DFT results

SiO₂(101) (α-cristobalite, OCH₃ coverage 4.9 nm⁻²), reaction OMe* + HfCl4 → Cl* + HfCl3(OMe), cell footprint 1.63 nm²; ωB97M-V//r2SCAN+rVV10 (remark: r2SCAN+rVV10 missed its lab check on barriers); energy barrier with respect to the adsorbed state: 1.41 eV; TS energy relative to separated reactants: 0.19 eV
bare (100) face of TiN, RuO4 adsorbed on a full inhibitor layer of butanoic acid (bound by nPrCOOH → C4H7O2* + ½ H2; 5.6 per nm²), cell footprint 1.78 nm²; transition-state theory on r2SCAN+rVV10 (remark: not checked against measurements; each molecule is taken to wait as the bound ion; the adsorbed precursor is ionized, so this holds only at about one per cell; with estimated vibrations); Arrhenius activation energy of molecular desorption at 250 °C: 1.16 eV; log10 A (s⁻¹), molecular desorption, 250 °C: 15.4; log10 of the molecular desorption rate constant in s⁻¹ at 150 °C: 1.5; log10 of the molecular desorption rate constant in s⁻¹ at 250 °C: 4.2; log10 of the molecular desorption rate constant in s⁻¹ at 350 °C: 6.0
bare W(110), reaction C4H9S* + H2 → BuSH + H* at a full inhibitor layer of butanethiol (bound by BuSH → C4H9S* + ½ H2; 6.1 per nm²), 1.48 nm² cell; r2SCAN+rVV10 (remark: this method missed its lab check on layers' densities and losses; a higher saddle may lie on the way; a lower path may exist); TS energy relative to separated reactants: 0.80 eV; largest local barrier along the path, from an on-path minimum: 1.89 eV
amorphous HfO₂ with 6.7 OH/nm², reaction [C7H7N]H* + Hf(NMe2)4 → [C7H7N]Hf(NMe2)3* + HNMe2 (Hf(NMe2)4 = tetrakis(dimethylamido)hafnium) at a full inhibitor layer of p-toluidine (bound by toluidine + OH* → C7H8N* + H2O; 4.2 per nm²), A = 1.19 nm², P = 10 Pa; transition-state theory on rev-vdW-DF2//r2SCAN+rVV10 (remark: not checked against measurements; from a constrained structure, not a true saddle; one patch of a glass that a learned potential made; the final products' energy is unknown; with estimated vibrations); log10 of the net rate per site in s⁻¹ at 150 °C, ignoring competing reactions: -59.1; log10 of the net rate per site in s⁻¹ at 250 °C, ignoring competing reactions: -49.3; log10 of the net rate per site in s⁻¹ at 350 °C, ignoring competing reactions: -42.6
bare Ru(0001), reaction RuO4 → RuO3* + O* at a full inhibitor layer of butanoic acid (bound by nPrCOOH → C4H7O2* + ½ H2; 6.3 per nm²), less one molecule per cell,, 1.57 nm² cell; r2SCAN+rVV10 (remark: not checked against measurements; the inhibitors move aside, over an unknown barrier); ΔE_r for forming the adsorbed products from the non-interacting reactants: -5.31 eV
bare Cu(111), reaction AlHMe2 → AlMe2* + H* (AlHMe2 = hydridodimethylaluminium) at a full inhibitor layer of butanethiol (bound by BuSH → C4H9S* + ½ H2; 6.1 per nm²), 1.48 nm² cell; r2SCAN+rVV10; transition-state Al–H distance (reacting atoms): 2.18 Å; transition-state Al–Cu distance (reacting atoms): 2.87 Å; transition-state H–Cu distance (reacting atoms): 2.62 Å
hydroxylated monoclinic ZrO2(-111), with 4.5 bridging OH per nm², carrying the product of O-H* + RuCpEt(CO)2 → O-RuEt(CO)2* + CpH, reaction RuEt(CO)2* + H2 → RuH(CO)2* + C2H6, cell footprint 1.33 nm²; ωB97M-V//r2SCAN+rVV10 (remark: not checked against measurements; a higher saddle may lie on the way; the reference surface relaxed to a lower form); energy barrier with respect to the adsorbed state: 0.53 eV; TS energy relative to separated reactants: 0.43 eV